{"compound": "Ga2Hf2O7", "space_group": "C2/m", "method": "evGW0@PBEsol", "computed bandgap energy [eV]": 4.66}
{"compound": "SnPt3Te8", "space_group": "P2/m", "method": "SCAN", "computed bandgap energy [eV]": 0.00}
{"compound": "rhombohedral BiAlO3", "space_group": "R3c", "method": "r²SCAN+D4", "computed bandgap energy [eV]": 3.49}
{"compound": "carbon diselenide", "space_group": "P4_2/mnm", "method": "HSE06+D3", "computed bandgap energy [eV]": 3.25}
{"compound": "C4H7BrINTe2", "space_group": "Cc", "system": "P = 6 GPa", "method": "HSE", "computed bandgap energy [eV]": 2.10}
{"compound": "Mg2TiO4", "space_group": "Imma", "system": "at 8 GPa", "method": "GGA-PBEsol", "computed bandgap energy [eV]": 3.44}
{"compound": "UPdSb2", "space_group": "P4/nmm", "method": "MS0", "remark": "not the ground state", "computed bandgap energy [eV]": 0.00}
{"compound": "CaEuFe4Si4", "space_group": "Cmmm", "system": "-2% biaxial strain parallel to (010)", "method": "HSE", "computed bandgap energy [eV]": 0.00}